Simulation summary

We ran DFT-LDA on CoPdSi2 (No. 26) and found that its formation energy is -0.7 eV per atom.
When NiMo3 (No. 166) is calculated with PET-OMat-S (machine-learned potential), the formation energy is 0.2 eV per atom.
When Ga2AlP2As (No. 119) is calculated with r2SCAN meta-GGA (remark: doubtful: it includes the strain energy of another functional's geometry), the formation energy is -0.6 eV per atom.
We ran PBE+D4 on KS3I (No. 160) (remark: doubtful: it includes the strain energy of another functional's geometry) and found that its formation energy is -0.1 eV per atom.
When HfRuN2 (No. 123) is calculated with DFT (PBEsol), the formation energy is -0.8 eV per atom.
When RuCoPtSi6 (No. 156) is calculated with PET-OMat-S (machine-learned potential), the formation energy is -0.4 eV per atom.
We ran PBE+U on NaGd4FeO8 (No. 65) and found that its formation energy is -3.0 eV per atom.
When Sb2O3 (No. 132) is calculated with PBE+D3(BJ) (remark: doubtful: it includes the strain energy of another functional's geometry), the formation energy is -1.0 eV per atom. In the lab, Sb2O3 (phase not stated) shows a formation enthalpy of -690.2 kJ/mol (298 K).
When In4SbAs2P (No. 111) is calculated with DFT (PBEsol), the formation energy is -0.1 eV per atom.
We ran PET-MAD-S 1.6 (machine-learned potential) on CuSbTe2 (No. 31) (remark: doubtful: it includes the strain energy of another functional's geometry) and found that its formation energy is 0.1 eV per atom.
When SnPbGe2 (No. 156) is calculated with PET-OMAD-S (machine-learned potential), the formation energy is 0.2 eV per atom.
When Ag2SeS (No. 166) is calculated with DFT (PBE), the formation energy is 0.0 eV per atom.
When chalcopyrite MgSnP2 is calculated with DFT (PBEsol), the formation energy is -0.3 eV per atom.
We ran r2SCAN meta-GGA on Ga3P2As (No. 44) (remark: doubtful: it includes the strain energy of another functional's geometry) and found that its formation energy is -0.5 eV per atom.
We ran DFT (PBEsol) on LiMn2InTe4 (No. 121) (remark: doubtful: it includes the strain energy of another functional's geometry) and found that its formation energy is -0.2 eV per atom.
When Ti2CS2 (I4/mmm) is calculated with DFT (PBE) (remark: doubtful: it includes the strain energy of another functional's geometry), the formation energy is -0.7 eV per atom.
When Zr2TlC MAX phase is calculated with PET-OMat-S (machine-learned potential), the formation energy is -0.7 eV per atom.
We ran DFT (PBEsol) on an atomically thin sheet of WTe2 and found that its formation energy is -0.1 eV per atom.
We ran r2SCAN meta-GGA on ZrMoTeO8 (No. 156) (remark: doubtful: it includes the strain energy of another functional's geometry) and found that its formation energy is -2.1 eV per atom.
When Zn3HgSeSTe2 (No. 156) is calculated with DFT (PBEsol), the formation energy is -0.4 eV per atom.
We ran DFT (PBEsol) on PtIrNi2Si4 (Pm) and found that its formation energy is -0.7 eV per atom.
We ran SevenNet-0 (machine-learned potential) on cubic vacancy-ordered double perovskite Rb2SnI6 and found that its formation energy is -1.0 eV per atom.
When MgSnGe2O4 (No. 107) is calculated with r2SCAN+rVV10 (remark: doubtful: it includes the strain energy of another functional's geometry), the formation energy is -1.6 eV per atom.
We ran MACE-MPA-0+D3(BJ) (machine-learned potential) on Al4Sb3As (No. 215) and found that its formation energy is -0.1 eV per atom.